Calculated properties

| crystal | space group | case | method | result |
|---|---|---|---|---|
| rock-salt VO | Fm-3m | on the lattice of VN | LDA | net moment 0.00 μB per atom |
| Bi2O2Se | I4/mmm, No. 139 | uniaxial strain ∥ [001]: -1.6% | PW91 | calculated band gap 0.47 eV |
| Zr2CN | R-3m, No. 166 | (0001) plane strained biaxially by +1% | PW91 | density of states within about 0.2 eV of the Fermi level 0.258 states/eV per atom; mean Fermi velocity 8.019 10⁵ m/s |
| Fe4Co3Pd | Im-3m, No. 229 | uniaxial strain ∥ [111]: -1.5% | LDA | net moment 2.01 μB per atom |